Simulation summary

## Mg<sub>3</sub>Cd<sub>2</sub>HgTe<sub>6</sub> (magnesium cadmium mercury telluride) in #8, V<sub>Te</sub>[0] defect (site 6 of 6), 36-atom simulation cell, with respect to the elemental phases
GGA-PBEsol results
formation energy: 3.02 eV

## V<sub>6</sub>MnIn intermetallic in #200, Cu<sub>Mn</sub> defect, sublattice concentration 1/4
SOGGA11 results
density of states within about 0.4 eV of the Fermi level: 1.099 states/eV per atom

## NbV3Se8 in Imm2
PBEsol+DMFT results
largest lasting moment of a d shell in the paramagnet: 0.907 μB
largest instantaneous moment of a d shell: 1.982 μB
mass enhancement of the quasiparticles: 1.736

## K2NbRuO6 in Fm-3m, N substituting for O, 1 in 24
LDA results
density of states within about 0.4 eV of the Fermi level: 0.423 states/eV per atom

## Pt<sub>2</sub>B (platinum boride) in #70, V<sub>Pt</sub>[0] defect, B-rich environment, 24 atoms per supercell
PET-OMat-S (machine-learned potential) results
formation energy: 1.21 eV

## TaNiSi (tantalum nickel silicide) in #166, Al<sub>Si</sub> defect, sublattice concentration 1/8
rev-vdW-DF2 results
remark: doubtful: it includes the strain energy of another functional's geometry
substitution energy: 0.00 eV

## cotunnite-type SnCl<sub>2</sub> in #62, Au<sub>Sn</sub> defect, sublattice concentration 1/8
TPSS results
calculated widest gap near the Fermi level: 2.059 eV
calculated gap between filled and empty levels: 0.517 eV
expt.: undoped SnCl2 (Pnma): band gap 3.9 eV

## Ir<sub>6</sub>Rh<sub>6</sub>Ti<sub>3</sub>Al intermetallic in #42
LDA results
remark: doubtful: it includes the strain energy of another functional's geometry
energy of mixing from Ir3Rh3Al2 and Ir3Rh3Ti2 in the Pmmm structure: -8.255 meV/atom

## FePd<sub>2</sub>Ni<sub>6</sub> intermetallic in #12, (100) facet, slab thickness = 10.2 Å
vdW-DF-cx results
density of states within about 0.2 eV of the Fermi level: 1.305 states/eV per atom
spin polarisation near the Fermi level: -77.32 %
largest spin moment on one atom: 2.838 μB

## MnFe2Si in Fm-3m, Pt substituting for Si, 1 in 8
GGA-PBEsol results
density of states within about 0.4 eV of the Fermi level: 0.953 states/eV per atom
spin polarisation near the Fermi level: 65.94 %
net spin moment of the cell: 20.7 μB
largest spin moment on one atom: 2.352 μB

## Rb2PdH4 in P42/mnm, (100) surface, 14.5 Å film
HSE results
ionization potential: 5.18 eV

## In2AlAs2Sb in Cm, (010) surface, 8.6 Å film
GGA-PBEsol results
surface energy: 0.53 J/m²

## Tl<sub>2</sub>CdGeSe<sub>4</sub> in #121, (001) facet, slab thickness = 13.4 Å
r2SCAN+rVV10+SOC results
surface energy: 0.90 J/m²

## Ag<sub>6</sub>Al intermetallic in #139, (101) facet, slab thickness = 8.7 Å
vdW-DF3-opt2 results
remark: doubtful: it includes the strain energy of another functional's geometry
surface energy: 1.18 J/m²

## KZnAs (potassium zinc arsenide) in #187, S<sub>As</sub> defect, sublattice concentration 1/12
GGA-PBEsol results
remark: doubtful
substitution energy: -0.44 eV

## Sr<sub>3</sub>TiAl<sub>2</sub>O<sub>9</sub> (strontium titanium aluminum oxide) in #164, V<sub>Sr</sub>[0] defect (site 1 of 2), 45-atom simulation cell, with respect to the elemental phases
optB88-vdW results
remark: doubtful: it includes the strain energy of another functional's geometry
formation energy: 9.59 eV